DFT results

Sr₂YIrO₆ [P2₁/c] by r2SCAN -> EFG Vzz (Sr) -4.16 ×10²¹ V/m², asymmetry parameter of the electric field gradient at Sr 0.59, Sr NQCC (absolute value) 30.7 MHz, highest zero-field quadrupole resonance frequency of the Sr nuclei 4.97 MHz, EFG Vzz (Y) 0.80 ×10²¹ V/m², asymmetry parameter of the electric field gradient at Y 0.77